Au1 Pd1 Si2 Sr1 (I-4m2) by r2SCAN meta-GGA -> 11 component of the elastic stiffness tensor in Voigt notation 167 GPa, 12 component of the elastic stiffness tensor in Voigt notation 53.4 GPa, 13 component of the elastic stiffness tensor in Voigt notation 76.9 GPa, 33 component of the elastic stiffness tensor in Voigt notation 167 GPa, 44 component of the elastic stiffness tensor in Voigt notation 57.4 GPa, 66 component of the elastic stiffness tensor in Voigt notation 32.2 GPa
C5 Hf4 Ta1 (I4/m) by r2SCAN meta-GGA -> 16 component of the elastic stiffness tensor in Voigt notation 10.6 GPa
B4 Dy1 Fe1 (Pbam) by r2SCAN meta-GGA -> 11 component of the elastic stiffness tensor in Voigt notation 519 GPa, 12 component of the elastic stiffness tensor in Voigt notation 71.2 GPa, 13 component of the elastic stiffness tensor in Voigt notation 68.4 GPa, 22 component of the elastic stiffness tensor in Voigt notation 506 GPa, 23 component of the elastic stiffness tensor in Voigt notation 72.3 GPa, 33 component of the elastic stiffness tensor in Voigt notation 365 GPa
Mo1 S1 Se1 (P-3m1) by r2SCAN+rVV10 -> 11 component of the elastic stiffness tensor in Voigt notation 207 GPa, 12 component of the elastic stiffness tensor in Voigt notation 52.1 GPa, 13 component of the elastic stiffness tensor in Voigt notation 11.0 GPa, 33 component of the elastic stiffness tensor in Voigt notation 49.1 GPa, 44 component of the elastic stiffness tensor in Voigt notation 15.1 GPa, 14 component of the elastic stiffness tensor in Voigt notation 0.0 GPa